Crystal & Symmetry & Theory & Formation energy from the elements [eV/atom] \\
\hline
RbAgMnCl$_{4}$ & P2$_{1}$/m, No. 11 & r2SCAN+U+rVV10 & -1.5 \\
Sr$_{3}$CuTa$_{2}$O$_{9}$ & C2/m, No. 12 & r2SCAN+U & -3.1 \\
Zn2AlTe4 & P-42m & r2SCAN+rVV10 & -0.4 \\
CaPdAg & Imma, No. 74 & r²SCAN & -0.5 \\